With r2SCAN, we obtain for an O atom (bonded to 2 Ga and 1 Zn; 2.68 Å from the defect) at interstitial H (charge -1; as H on metal; nearest metals Ga at 1.7 Å, Zn at 1.8 Å, Ga at 3.1 Å, In at 3.4 Å and In at 3.5 Å) in low-density a-InGaZnO₄ (ρ = 4.75 g/cm³) (remark: such values missed their lab check; a learned potential made the glass; usually not the lowest form at this charge) a ¹⁷O quadrupolar coupling constant C_Q of 2.76 MHz and a quadrupolar asymmetry parameter ηQ of 0.81.